Computed values

Si0.5Ge0.5(100)-(2×1), with one H on each dimer atom, etch step (*Ge)2(*GeH)SiH + HCl(g) → (*Ge)(*GeH)SiHCl + *GeH (HCl breaking the Si-Ge back bond), at the Si that starts bonded to H at 1.49, Ge at 2.38, Ge at 2.39 and Ge at 2.45 Å, whose 2.38 Å bond breaks, 1.22 nm² cell; r2SCAN+rVV10 (remark: one random arrangement of the alloy); length of the newly formed Si–Cl bond in the product: 2.08 Å; length of the newly formed Ge–H bond in the product: 1.54 Å
α-cristobalite SiO2 cut along the (101) plane and hydroxylated to 4.9 Q³ Si–OH groups per nm², etch step (*O)2SiCl2 + HCl(g) → (*O)SiCl3 + *OH (HCl breaking the Si-O back bond; once the site has reacted with 1 HCl), 1.63 nm² surface cell; r2SCAN+rVV10; length of the newly formed Si–Cl bond in the product: 2.03 Å; length of the newly formed O–H bond in the product: 0.97 Å